Simulation summary

Within PBE0-D3(BJ)//ωB97X-D3(BJ), the gas-phase ion-pair formation e⁻ + Mo(EtCp)(CO)(NO) → Mo(CO)(NO)⁺ + EtCp⁻ + e⁻ (remark: not checked against measurements; the double hybrid and the other functionals disagree) is found to have a thermodynamic threshold energy at 0 K of 9.97 eV.

Within ωB97M-V//ωB97X-D3(BJ), the gas-phase dissociative ionization e⁻ + SiHF2 → SiHF⁺ + F + 2 e⁻ (remark: not checked against measurements) is found to have a thermodynamic threshold energy at 0 K of 14.49 eV.

the gas-phase ion-pair formation e⁻ + YI3 → YI2⁺ + I⁻ + e⁻ was studied in B2GP-PLYP-D3(BJ)//ωB97X-D3(BJ) (remark: not checked against measurements), where its thermodynamic threshold energy at 0 K equals 7.37 eV.

Within r²SCAN-D4//ωB97X-D3(BJ), the gas-phase dissociative ionization e⁻ + LuMe3 → LuMe2 + CH3⁺ + 2 e⁻ (remark: not checked against measurements) is found to have a thermodynamic threshold energy at 0 K of 12.78 eV.

the gas-phase dissociative ionization e⁻ + n-C3F7OCH3 → CH3OCF2CFCF3⁺ (rearranged) + F + 2 e⁻ (parent molecule: heptafluoropropyl methyl ether) was studied in r²SCAN-D4//ωB97X-D3(BJ), where its thermodynamic threshold energy at 0 K equals 12.51 eV.

the gas-phase ion-pair formation e⁻ + Al(nPr)Cl → Al(nPr)⁺ + Cl⁻ + e⁻ was studied in ωB97M-V//ωB97X-D3(BJ) (remark: not checked against measurements), where its thermodynamic threshold energy at 0 K equals 7.31 eV.

Within PBE0-D3(BJ)//ωB97X-D3(BJ), the gas-phase ion-pair formation e⁻ + Sc(vinyl)Cl2 → Sc(vinyl)Cl⁺ + Cl⁻ + e⁻ (remark: not checked against measurements) is found to have a thermodynamic threshold energy at 0 K of 8.00 eV.

Within CCSD(T)//ωB97X-D3(BJ), the gas-phase dissociative electron attachment e⁻ + TeH(tBu) → TeH⁻ + tBu (remark: not checked against measurements) is found to have a thermodynamic threshold energy at 0 K of 0.03 eV.

the gas-phase dissociative electron attachment e⁻ + 1-C4F8 → C2F5 + C2F3⁻ (parent molecule: octafluoro-1-butene) was studied in PBE0-D3(BJ)//ωB97X-D3(BJ) (remark: not checked against measurements), where its thermodynamic threshold energy at 0 K equals 2.24 eV.

the gas-phase EI fragmentation pathway RhH2Cl + e⁻ → RhHCl + H⁺ + 2e⁻ was studied in r²SCAN-D4//ωB97X-D3(BJ) (remark: not checked against measurements; a species has a lower, rearranged form), where its thermodynamic threshold energy at 0 K equals 16.43 eV.

Within B2GP-PLYP-D3(BJ)//ωB97X-D3(BJ), the gas-phase dissociative ionization e⁻ + HfCl2I → HfCl2 + I⁺ + 2 e⁻ (remark: not checked against measurements; includes a large, rough spin-orbit shift; spin-contaminated) is found to have a thermodynamic threshold energy at 0 K of 14.06 eV.

the electron-impact fragmentation of CH2FCHF gas into the cation C2H3F⁺ and the atomic anion F⁻ (parent molecule: 1,2-difluoroethyl radical) was studied in ωB97M-V//ωB97X-D3(BJ) (remark: not checked against measurements), where its thermodynamic threshold energy at 0 K equals 8.73 eV.

the gas-phase dissociative electron attachment e⁻ + SiF(NCO) → Si(NCO) + F⁻ was studied in CCSD(T)//ωB97X-D3(BJ) (remark: not checked against measurements), where its thermodynamic threshold energy at 0 K equals 3.01 eV.

the dissociative attachment of a free electron to NbBr4 (gas phase, products NbBr3⁻ and Br) was studied in B2GP-PLYP-D3(BJ)//ωB97X-D3(BJ) (remark: not checked against measurements), where its thermodynamic threshold energy at 0 K equals 1.46 eV.

the gas-phase dissociative electron attachment e⁻ + MoMe(CO)2 → Mo(CO)2 + CH3⁻ was studied in r²SCAN-D4//ωB97X-D3(BJ) (remark: not checked against measurements; a ground state's spin is unsure), where its thermodynamic threshold energy at 0 K equals 2.60 eV.

Within B2GP-PLYP-D3(BJ)//ωB97X-D3(BJ), the gas-phase dissociative ionization e⁻ + PH2(tBu) → PH2 + tBu⁺ + 2 e⁻ (remark: not checked against measurements) is found to have a thermodynamic threshold energy at 0 K of 9.41 eV.